Simulation summary

We ran r2SCAN on tetragonal MnCu4 [I4/m] and found that its bare intraband plasma frequency ħω_p is 7.25 eV, its lowest plasmon energy is 10.91 eV, its −Re(ε)/Im(ε) at a wavelength of 633 nm is 0.20, its solar absorptance at zero transmittance is 35 %, its visible light transmittance of a 10 nm film is 27 % and its spectral extent of optical hyperbolicity is 0.00 eV.
We ran r2SCAN+rVV10 on orthorhombic GePH [Cmc21] and found that its volume is 17.2 A^3/atom.
When cubic AgZr2S4 [Fd-3m] is calculated with r2SCAN, the intensity reflection coefficient at 450 nm is 32 %, the intensity reflection coefficient at 550 nm is 32 %, the intensity reflection coefficient at 633 nm is 25 % and the intensity reflection coefficient at 650 nm is 24 %.
When tetragonal FrMgSb [P4/nmm] is calculated with r2SCAN+rVV10, the Vzz(Fr) is 0.78 ×10²¹ V/m², the quadrupole asymmetry parameter for francium is 0.00, the Vzz(Mg) is 0.38 ×10²¹ V/m², the quadrupole asymmetry parameter for magnesium is 0.00, the magnitude of the Mg quadrupole coupling constant is 1.84 MHz and the Mg NQR frequency ν_NQR (highest line) is 0.552 MHz.
We ran r2SCAN on tetragonal MnCo2AuN [P4/mmm] and found that its ΔEf is -0.19 eV atom⁻¹.
We ran r2SCAN on Ba2Pd2In [C2/c] and found that its 5p-projected electron count per In site in the occupied bands is 2.6 and its In 5p-band center vs. EF (occupied states) is -1.81 eV.
We ran r2SCAN on cubic TaRhIrCu [F-43m] and found that its volume is 14.3 A^3/atom.
When monoclinic TlIn2GaCl4 [P2/m] is calculated with r2SCAN+rVV10 shifted to the HSE06 gap, the n(589 nm, E ⊥ ab) is 2.51, the na(589 nm) is 2.54 and the refractive index n along [010] at λ = 589 nm is 2.55.